DFT results

At the PBE level, NaLiTaNbO6 (space group R3) (remark: doubtful: it includes the strain energy of another functional's geometry) shows an energy relative to the composition-weighted average of Li2TaNbO6 and Na2TaNbO6 in their R3 forms of 16.41 meV atom⁻¹.